DFT results

[r²SCAN+rVV10] orthorhombic intermetallic CuAu6Al2 (010) surface [Fmmm, #69]: vacuum work function = 4.80 eV
[r2SCAN] Ce2Ta3O8Se2 [Pnnm] (remark: the magnetic order is undecided): maximum local moment m_max = 0.95 μB, spontaneous magnetization = 0.00 T